{"compound": "In-Zn-O in the amorphous phase (In:Zn at. ratio 1:1)", "system": "Zn atom (bonded to 4 O at 1.88 to 2.11 Å), quenched sample no. 7, free of defects", "method": "r2SCAN with semicore states", "remark": "such values missed their lab check; a learned potential made the glass", "nuclear quadrupole coupling constant C_Q of ⁶⁷Zn [MHz]": -27.9}
{"compound": "diffusion of subsurface O toward the Si/Ti-terminated Ti5Si3(0001) surface", "system": "O coverage 4.2 nm⁻² (2 per cell), least strongly bound atom, lowest-energy site at depth 2.15–4.3 Å → lowest-energy subsurface site at depth ≤ 2.15 Å, others stay on the surface", "method": "RPBE + harmonic transition-state theory on rescaled rev-vdW-DF2 geometries and vibrations", "remark": "not checked against measurements; run without spin, though it may be magnetic", "log₁₀ rate constant (s⁻¹) at 200 °C": -16.0, "log₁₀ rate constant (s⁻¹) at 300 °C": -11.0, "log₁₀ rate constant (s⁻¹) at 400 °C": -7.4}